{"formula": "CaRhIn", "sg": "Pnma", "xc": "r2SCAN", "calculated bandgap [eV]": 0.0}
{"formula": "barium hafnium selenide Ba3Hf2Se7", "sg": "I4/mmm", "xc": "G0W0 with spin-orbit coupling", "calculated bandgap [eV]": 1.3}